Calculated properties

DFT (r2SCAN) gives Na at the In position (Na_{In}) in zinc-blende InP in F-43m (charge -2) an isotropic on-site force constant of Na of 4.4 eV/Å².
DFT-PBEsol predicts that an interstitial Na atom (Na_{i}) in zinc-blende GaAs in F-43m (charge +1) has an isotropic on-site force constant of Na of 5.6 eV/Å².